Mo₄Re [C2/m, #12] ((001) biaxial strain, ε = -1%) was studied in DFT-PBEsol, where its lattice constant a equals 12.72 Å, its lattice constant b equals 4.365 Å, its lattice constant c equals 2.734 Å, its density equals 12.59 g/cm³, its mean distance to the nearest neighbour equals 2.662 Å and its shortest distance from Mo to its first shell of neighbours equals 2.645 Å.